Q: What does DFT-PBE give for a phosphorus-for-tellurium substitution (site 1 of 5) in a sheet of BiSb<sub>3</sub>SeTe<sub>5</sub> (20% P-doped) (remark: doubtful)?
A: The workfunction is 5.11 eV.

Experiment gives ZrO2 (tetragonal, P42/nmc) a smallest direct gap of 5.87 eV (film, nanostructure, 5 nm layers in Al2O3 nanolaminate, Al2O3 absorption subtracted, optical transmission and reflection).
Task: estimate the DFT (LDA) result for the (100) surface of ZrO2 in P42/nmc (16.3 Å film).
Answer: computed lowest direct bandgap 3.365 eV

Q: What does DFT-PBEsol give for monoclinic HfGeSi<sub>4</sub>N<sub>8</sub> in Pm, No. 6?
A: The theoretical density is 4.822 g/cc, the average nearest-neighbor distance ⟨d<sub>NN</sub>⟩ is 1.761 angstrom, the unit-cell parameter a is 7.803 angstrom, the b-axis lattice constant is 3.015 angstrom, the lattice parameter c is 7.827 angstrom and the conventional unit-cell parameter β is 117.2 deg.

Task: estimate the DFT (LDA) result for Bi substituting for Si in NiSi2 in Fm-3m (12.5% Bi).
Answer: electronic density of states near the Fermi level (within about 0.4 eV) 0.350 states/eV per atom

Task: estimate the PBEsol+SOC result for orthorhombic Ta<sub>2</sub>Hf<sub>3</sub>C<sub>5</sub> in Immm, No. 71.
Answer: electronic density of states near the Fermi level (within about 0.4 eV) 0.252 states/eV per atom

Q: What does DFT-PBEsol give for the (110) surface of CoCuAl in F-43m (5.8 Å film) (remark: doubtful)?
A: The electronic density of states near the Fermi level (within about 0.2 eV) is 0.913 states/eV per atom, the spin polarization near E<sub>F</sub> is -51.12 % and the largest atomic spin magnetic moment is 1.306 μ_B.

Task: estimate the DFT-r2SCAN result for a zinc-for-aluminum substitution (site 2 of 2) in D022 niobium trialuminide (site fraction 1/27) (remark: doubtful).
Answer: electronic density of states near the Fermi level (within about 0.4 eV) 0.176 states/eV per atom

Task: estimate the MACE-MPA-0 (machine-learned potential) result for Fe5PtNi4 in Pmmm.
Answer: average volume per atom 12.0 Å3/atom

Q: What does r2SCAN+D4 give for a two-dimensional structure of rhombohedral CdCl<sub>2</sub> (cadmium chloride) in R-3m, No. 166 (5 ML)?
A: The ionization potential (IP) is 8.32 eV.

Q: What does DFT-PBE give for orthorhombic Ga<sub>3</sub>P<sub>2</sub>As in Imm2, No. 44?
A: The computed lowest direct bandgap is 1.045 eV.

Task: estimate the DFT-PBEsol result for the (010) surface of MgCd3S4 in P21/m (3.8 Å film).
Answer: ionization potential (IP) 5.47 eV

Task: estimate the PET-MAD-S 1.6 (machine-learned potential) result for the (100) face of tetragonal ZrSiS (zirconium silicon sulfide) in P4/nmm, No. 129 (5.3 Å slab).
Answer: γ<sub>surf</sub> 1.88 J/m^2

Task: estimate the DFT-PBEsol result for a (100)-oriented orthorhombic CoMnSi surface in Pnma, No. 62 (5.6 Å slab).
Answer: computed band gap 0.00 eV

Q: What does DFT-r2SCAN give for a (110)-oriented cubic HgBa surface in Pm-3m, No. 221 (14.4 Å slab) (remark: doubtful: it includes the strain energy of another functional's geometry)?
A: The γ<sub>surf</sub> is 0.47 J/m^2.

Task: estimate the DFT-HSE06 result for AlBP2 in P-4m2.
Answer: computed band gap 1.39 eV

Task: estimate the DFT-PBE result for a (100)-oriented rutile-type tungsten dioxide surface (12.5 Å slab).
Answer: electronic density of states near the Fermi level (within about 0.2 eV) 0.299 states/eV per atom